First-principles data

Within r2SCAN, RbScSiO4 (P21/m) is found to have an average Bader volume of Rb of 26.5 Å³, an average Bader volume of Sc of 8.9 Å³, an average Bader volume of Si of 2.8 Å³ and an average Bader volume of O of 16.4 Å³.
Within r²SCAN+U, Sr3FeScO6 (R-3c) is found to have a mh* (∥ c) of 25 mₑ.
Within r2SCAN, Ca3Pd8Pt (R-3m) is found to have a plasma frequency of 3.10 eV, a root-mean-square Fermi velocity of 3.05 ×10⁵ m/s, a ρ0 × λ of 17.9 ×10⁻¹⁶ Ω m², a lowest plasma frequency ωp of 2.44 eV, a maximum plasma frequency of 3.38 eV and an electrical resistivity times electron mean free path (ρ·λ) for transport along the best axis of 14.8 ×10⁻¹⁶ Ω m².
ScZr2Ni9 (P4/mmm) was studied in r2SCAN, where its modulus of elasticity in shear equals 86.7 GPa, its E-modulus equals 224 GPa, its Poisson ratio equals 0.29, its ρ equals 8.27 g/cc, its incompressibility K equals 178 GPa and its elastic anisotropy index Aᵁ equals 0.32.
Ag2ZnAuF6 (P-1) was studied in r2SCAN, where its average net Bader charge per Ag atom equals 0.78 e, its average net Bader charge per Zn atom equals 1.52 e, its average net Bader charge per Au atom equals 1.10 e and its average net Bader charge per F atom equals -0.70 e.
AgMnScBr6 (P-31c) was studied in r²SCAN+U+rVV10, where its Br NQCC (absolute value) equals 127 MHz and its maximum bromine nuclear quadrupole resonance (NQR) frequency equals 65.5 MHz.
Within r2SCAN, AuScO2 (R-3m) is found to have a B/G of 3.39, a longitudinal speed of sound of 5.03 km/s, a vt of 2.32 km/s, a Debye sound velocity vD of 2.61 km/s, a ΘD of 324 K and a minimal lattice thermal conductivity (k_min) of 0.93 W/mK.
Within r²SCAN+rVV10, NiMnTe2 (P21/c) is found to have a net magnetic moment μ of 0.78 μB per atom.
Within r²SCAN+rVV10, K4BiPu3S8 (R-3m) is found to have a cell volume per atom of 26.8 Å3/atom.
Within r2SCAN, Nd3NbO7 (Pnma) is found to have an average Bader volume of Nd of 16.7 Å³, an average Bader volume of Nb of 8.9 Å³ and an average Bader volume of O of 14.4 Å³.
Within r2SCAN, MoCu4 (I4/mmm) is found to have a Mo 4d orbital occupancy per atom of 5.4, a centre of gravity of the occupied Mo 4d states with respect to the Fermi energy of -2.78 eV, a Cu 3d orbital occupancy per atom of 9.8 and a centre of gravity of the occupied Cu 3d states with respect to the Fermi energy of -3.12 eV.
Within r2SCAN, SrPd2S4 (P21/m) is found to have an electron effective mass me* at 17° to [101] of 0.49 mₑ, an electron mass parallel to the b-axis of 0.84 mₑ and an electron effective mass me* at 12° to [10−1] of 1.1 mₑ.